First-principles data

In-Ga-Zn oxide (amorphous, 1:1:2 metal atomic ratio), O atom (neighbours Ga at 1.88 Å (which has 4 O), In at 2.05 Å (5 O), In at 2.18 Å (4 O); 2.8 Å from the defect) at an O vacancy (charge +1; the missing O was bonded to 3 In and 1 Zn; nearest metals Zn at 1.9 Å, In at 2.1 Å, In at 2.4 Å, In at 2.7 Å and Zn at 3.6 Å) by LAK on r2SCAN geometries (remark: not checked against measurements; a learned potential made the glass; it may ionize in a larger cell; this form is never the stable one in HSE06) → isotropic hyperfine interaction constant of the ¹⁷O nucleus -120 MHz, ¹⁷O hyperfine coupling A_xx (smallest-magnitude principal value) -111 MHz, ¹⁷O hyperfine principal value (intermediate in magnitude) -111 MHz, principal value of A(¹⁷O) with the largest magnitude -139 MHz
the intrinsic stacking fault on (1 1 1) with displacement vector 1/6[1 1 -2] in fcc Cu by LAK + Landauer transport (remark: the same calculation in r2SCAN missed its lab check) → ASR (area-specific resistance) 0.0543 fΩ m², electron reflection coefficient R (mean) 5.72 %, area-normalized Landauer conductance 1.054 ×10¹⁵ S/m²
wurtzite AlN alloyed with Ga and Y at 16.7% and 16.7% of the cation sites, respectively, stress-free, one quasi-random Al32Ga8Y8N48 cell by r2SCAN (remark: not checked against measurements) → cell parameter a 3.240 angstrom, c-axis lattice parameter 5.122 angstrom
hydroxylated monoclinic HfO2(-111) surface (2.3 terminal OH/nm², 2.3 bridging OH/nm²), surface Hf atom (bonded to 6 O, and to Cl of the adsorbate; 1.6 Å below the adsorbate-free surface's top heavy atom) beside intact adsorbed SiMe3Cl, coverage 0.76 per nm² by PBEsol ΔSCF on r2SCAN+rVV10 geometries (remark: its lab check passed, but had no case like this; at best metastable, as a reacted form is lower; less sure for a transition metal in a compound) → ΔBE(Hf 4f7/2) vs. the substrate peak 0.27 eV
O interstitial in 1:3:2 (In:Ga:Zn) amorphous In-Ga-Zn oxide, at a site where it rests at charge 0 as a peroxide ion, with O bonded to Ga at 1.87 Å, Zn at 2.03 Å, and O bonded to Zn at 2.13 Å, In at 2.20 Å by r2SCAN (remark: a learned potential made the glass; not checked against measurements, and a related check on crystals missed; the RPA puts such levels lower in energy; one site in one model; includes a lasting rearrangement of the glass) → (2−/0) defect level below the bottom of the conduction band 0.87 eV
otherwise uncovered (10-10) surface of AlN, reaction H* + H* → H2(g) (recombinative desorption) at two top atoms that surface each other across a trough (Al-H and N-H), 1.23 nm² cell by HSE06-D3(BJ)//r2SCAN+rVV10 (remark: r2SCAN+rVV10 missed its lab check on barriers) → activation energy 1.18 eV, reverse reaction barrier relative to the adsorbed product state 0.03 eV, energetic span of the reaction path, desorption included (largest rise from any state to a later one) 1.47 eV
C2H4 adsorbed on Si-terminated C54-TiSi2(111) by r2SCAN+rVV10//rev-vdW-DF2 (remark: the same calculation in rev-vdW-DF2 missed its lab check on binding energies) → Gibbs free energy change on adsorption (harmonic) at 200 °C and 10 Pa 0.26 eV, Gibbs free energy change on adsorption (harmonic) at 300 °C and 10 Pa 0.52 eV, Gibbs free energy change on adsorption (harmonic) at 400 °C and 10 Pa 0.77 eV
hydrogen interstitial in low-density a-InGaZnO4 with a density of 5.24 g cm⁻³, 168-atom sample no. 6, Fermi level at the conduction band minimum, against ½H2 by HSE06 (relaxed in HSE06) (remark: a learned potential made the glass; the activation energy is too high, to judge by measurements) → E_form,min + E_mig (long-range), charge +1 0.64 eV
RuF5(g) + 5/3 NH3(g) → Ru(s) + 5/6 N2(g) + 5 HF(g) by CCSD(T) with measured sublimation enthalpies → reaction enthalpy ΔH at T = 298 K -5.32 eV
amorphous SiO2 with 4.1 OH/nm², band of the antisymmetric Si-O stretch of O bonded to two Si (one mode per cell) at the reacting site after the step O-H* + SiMe3Cl → O-SiMe3* + HCl, 1.5 nm² cell by PBEsol (remark: such values missed their lab check in r2SCAN+rVV10; one small patch, and a learned potential made the glass; the product may have lower forms) → harmonic frequency 1111 cm^-1
single Pd atom on suspended h-BN monolayer with a tetravacancy centred on one N whose 6 edge atoms are each terminated by one H, where it lands, in a periodic sheet of 74 atoms by r2SCAN+rVV10 → absolute HOMO level on the vacuum scale, atom side -4.76 eV, E_LUMO − E_vac (atom side) -2.71 eV
hydroxylated α-Al2O3(0001) (15.3 bridging OH/nm²), C atom (in C12H27HfO3; bonded to O and 3 C; one of 3 alike) of the adsorbed product of the step O-H* + Hf(OtBu)4 → O-Hf(OtBu)3* + tBuOH, coverage 0.73 per nm² by PBEsol ΔSCF on r2SCAN+rVV10 geometries (remark: its lab check passed, but had no case like this; the product may have lower forms) → binding energy E_b of the carbon 1s level with respect to the vacuum level of the surface without adsorbates (calibrated to one measured line) 290.60 eV